{"formula": "MgLa3Bi5", "sg": "P63/mcm", "case": "point defect Cd_Mg, 1 in 4", "xc": "PBEsol", "unit-cell edge length a [Å]": 9.714, "length of lattice vector c [Å]": 6.509, "average nearest-neighbor distance at the 8-coordinate dopant site [Å]": 3.140, "ΔV/V (per-atom volumes) [%]": 0.206}
{"formula": "Hf5Ge3", "sg": "P63/mcm", "case": "point defect Co_Ge, 1 in 12", "xc": "r²SCAN", "unit-cell edge length a [Å]": 7.931, "length of lattice vector c [Å]": 5.553, "average nearest-neighbor distance at the 11-coordinate dopant site [Å]": 2.868, "ΔV/V (per-atom volumes) [%]": -0.400}
{"formula": "NbPt3", "case": "(100) film, about 9 Å thick", "xc": "PBEsol", "unit-cell edge length a [Å]": 4.872, "unit-cell edge length b [Å]": 5.541, "average nearest-neighbour interatomic distance [Å]": 2.684, "distance between the outermost atomic planes [Å]": 6.880}
{"formula": "η-Ti4Cu2O", "case": "point defect Sn_Ti (16-fold site), 1 in 16", "xc": "PBEsol", "unit-cell edge length a [Å]": 11.38, "average nearest-neighbor distance at the 2-coordinate dopant site [Å]": 2.519, "ΔV/V (per-atom volumes) [%]": 2.028}
{"formula": "MgZn5S3Se3", "sg": "Cm", "xc": "r²SCAN", "unit-cell edge length a [Å]": 14.59, "unit-cell edge length b [Å]": 3.940, "length of lattice vector c [Å]": 9.385}
{"formula": "Zr5Sn3Si", "sg": "P63/mcm", "case": "Sb substituting for Sn, 1 in 12", "xc": "r²SCAN", "unit-cell edge length a [Å]": 8.674, "length of lattice vector c [Å]": 5.870, "average nearest-neighbor distance at the 13-coordinate dopant site [Å]": 3.223, "ΔV/V (per-atom volumes) [%]": -0.172}
{"formula": "AgCu6", "sg": "I4/mmm", "case": "Zn substituting for Ag, 1 in 5", "xc": "r²SCAN", "unit-cell edge length a [Å]": 2.614, "length of lattice vector c [Å]": 25.00, "average nearest-neighbor distance at the 12-coordinate dopant site [Å]": 2.658, "ΔV/V (per-atom volumes) [%]": -0.980}
{"formula": "AgAl7", "sg": "Fm-3m", "case": "point defect Cd_Ag, 1 in 4", "xc": "r²SCAN", "unit-cell edge length a [Å]": 8.048, "average nearest-neighbor distance at the 12-coordinate dopant site [Å]": 2.880, "ΔV/V (per-atom volumes) [%]": 1.061}
{"formula": "TaPd2", "sg": "Immm", "case": "point defect W_Pd, 1 in 18", "xc": "r²SCAN", "unit-cell edge length a [Å]": 2.868, "unit-cell edge length b [Å]": 3.844, "length of lattice vector c [Å]": 8.506, "average nearest-neighbor distance at the 12-coordinate dopant site [Å]": 2.806, "ΔV/V (per-atom volumes) [%]": 0.605}
{"formula": "V7Pt", "sg": "I4/mmm", "xc": "r²SCAN", "unit-cell edge length a [Å]": 4.220, "length of lattice vector c [Å]": 11.98, "mass per unit volume [g/cc]": 8.590, "average nearest-neighbour interatomic distance [Å]": 2.553, "shortest interatomic contact [Å]": 2.532}
{"formula": "ordered Hf0.75Zr0.25Se1.5Te0.5", "sg": "P2/m", "xc": "r2SCAN+D3(BJ)", "unit-cell edge length a [Å]": 6.597, "unit-cell edge length b [Å]": 3.796, "length of lattice vector c [Å]": 12.87}
{"formula": "alpha-AgGaO2", "case": "point defect Hf_Ga, 14.3% Hf", "xc": "r²SCAN", "unit-cell edge length a [Å]": 3.018, "length of lattice vector c [Å]": 19.02, "average nearest-neighbor distance at the 6-coordinate dopant site [Å]": 2.085, "ΔV/V (per-atom volumes) [%]": 4.459}
{"formula": "CuTl2PbN6O12", "sg": "Fmmm", "xc": "PBEsol", "unit-cell edge length a [Å]": 10.64, "unit-cell edge length b [Å]": 10.64, "length of lattice vector c [Å]": 10.64}
{"formula": "CaCu4Sb2", "sg": "P42/mnm", "xc": "r²SCAN", "unit-cell edge length a [Å]": 7.849, "length of lattice vector c [Å]": 4.124, "mass per unit volume [g/cc]": 7.031, "average nearest-neighbour interatomic distance [Å]": 2.650, "mean separation ⟨d⟩ between antimony and its 6 closest neighbors [Å]": 2.648}
{"formula": "K5AuP2", "sg": "R-3m", "xc": "PBEsol", "unit-cell edge length a [Å]": 5.565, "length of lattice vector c [Å]": 26.26, "mass per unit volume [g/cc]": 3.214, "average nearest-neighbour interatomic distance [Å]": 2.981, "shortest interatomic contact [Å]": 2.384}
{"formula": "BaAgAlH6", "sg": "F-43m", "case": "Cd substituting for Al, 1 in 4", "xc": "PBEsol", "unit-cell edge length a [Å]": 7.716, "average nearest-neighbor distance at the 6-coordinate dopant site [Å]": 2.024, "ΔV/V (per-atom volumes) [%]": 1.992}